W₃TeSe₅, 2D form by PET-OMAD-S+D3(BJ) (machine-learned potential) (remark: doubtful: the cell and its end members may not have kept one structure) → E_mix (reference: WTe₂ and WSe₂ sheets of the same type) 4.079 meV per atom
Hf₂NbN₃ [Immm] by DFT (PBEsol) → a-axis length 3.155 Å, lattice parameter b 4.444 Å, unit-cell parameter c 9.498 Å, density ρ 12.27 g/cm3, mean nearest-neighbor separation 2.213 Å, minimum nearest-neighbour distance 2.203 Å
Ga₂PAs(112̄0) surface [P3m1], t_film = 7.8 Å by DFT (PBEsol) → surface energy per unit area 0.66 J/m2
Ga2Al3Sb5 [Imm2], (100) surface, 4.4 Å film by DFT (r2SCAN) → surface energy per unit area 0.51 J/m2